Compound & Space group & Case & Theory & Result \\
\hline
Nb13Pd3 & R-3m & (11-20) surface & r²SCAN & surface energy 2.26 J/m2 \\
ordered Hf$_{0.8}$Ti$_{0.2}$C & I4/m, No. 87 & - & isotropic Eliashberg theory in r2SCAN & superconducting temperature by isotropic Eliashberg theory in r2SCAN 0.0 K \\
Hg$_3$BeS$_4$ & I$\bar{4}$2m, No. 121 & - & r2SCAN with independent particles and HSE06's gap, where absorption reaches 1 per μm & photon energy at which absorption reaches 1 per μm 1.42 eV \\
BaCN2 & R-3c & - & r²SCAN & volume 20.1 Å³/atom \\
Ba3O2Cl & C2/m & (20-1) surface & r²SCAN & work function 2.47 eV \\
K$_5$(CN$_2$)$_3$ & Im$\bar{3}$m, No. 229 & - & r²SCAN & magnetic moment 0.07 μB/atom \\
LiHgI$_3$ & Cmc2$_1$, No. 36 & - & r2SCAN+rVV10 & static dielectric constant 10.7 \\
Hf$_3$TaRu$_4$ & P4/mmm, No. 123 & - & r²SCAN & density 14.07 g/cm³; energy above competing phases 22 meV/atom; cohesive energy 7.26 eV/atom; states at Fermi level 0.45 per eV per atom \\